Simulation summary

strontium complexed with oxygen in Ga₃₂In₄N₃₆
functional: VASP (HSE06 on PBE+U geometries)
level above the valence edge: 0.5443 eV
luminescence energy: 1.78 eV
radiative electron capture coefficient: 0.696 10⁻¹³ cm³/s

carbon complexed with silicon in Al₂₄Ga₁₂N₃₆
functional: VASP (PBE+U)
level above the valence edge: 0.7196 eV
log10 of the hole capture coefficient: -7.09 cm³/s
radiative electron capture coefficient: 3.20 10⁻¹³ cm³/s

lithium–oxygen pair in a film of Al₅Ga₁₆In₁₅N₃₆ that is 10 nm thick
functional: VASP (PBE+U)
level above the valence edge: 0.7549 eV
log10 of the SRH lifetime: -8.12 s
log10 of the internal quantum efficiency at 10 A/cm²: -0.921 %

C in Al1Ga35N36
functional: VASP (PBE+U)
level above the valence edge: 0.9013 eV
barrier to hole capture: 0.224 eV
log10 of the hole capture coefficient: -6.94 cm³/s
DLTS peak temperature: 414 K

Ga₁₇In₁₉N₃₆:Be (4 nm thick)
functional: HSE06 with charge correction, with the valence edge from PBE+U shifted to HSE06
level above the valence edge: 0.7980 eV

Ca in AlN
functional: VASP (PBE+U)
level above the valence edge: 1.197 eV
barrier to hole capture: 0.219 eV
DLTS peak temperature: 575 K

Ga₂₂In₁₄N₃₆:Sr (20 nm thick)
functional: VASP (PBE+U)
level above the valence edge: 0.7606 eV
barrier to electron capture: 0.313 eV
log10 of the SRH lifetime: -6.02 s
log10 of the internal quantum efficiency at 10 A/cm²: 1.91 %

Ga₂₄In₁₂N₃₆:Ca (10 nm thick)
functional: VASP (PBE+U)
level above the valence edge: 0.4567 eV
barrier to electron capture: 0.770 eV
log10 of the SRH lifetime: -3.85 s
log10 of the internal quantum efficiency at 10 A/cm²: 1.92 %

calcium in Al₂Ga₂₈In₆N₃₆
functional: VASP (PBE+U)
level above the valence edge: 0.5647 eV
log10 of the hole capture coefficient: -5.76 cm³/s
DLTS peak temperature: 247 K
luminescence energy: 1.59 eV

Al₁Ga₁₇In₁₈N₃₆:Sr (4 nm thick)
functional: VASP (PBE+U)
level above the valence edge: 0.7988 eV
log10 of the SRH lifetime: -8.67 s
internal quantum efficiency at 1000 A/cm²: 20.5 %

carbon in Al₁₀Ga₂₆N₃₆
functional: VASP (PBE+U)
level above the valence edge: 1.075 eV
DLTS peak temperature: 498 K
luminescence energy: 2.36 eV
radiative electron capture coefficient: 0.408 10⁻¹³ cm³/s

carbon in GaN
functional: VASP (PBE+U)
level above the valence edge: 0.8810 eV
barrier to hole capture: 0.205 eV
radiative electron capture coefficient: 0.485 10⁻¹³ cm³/s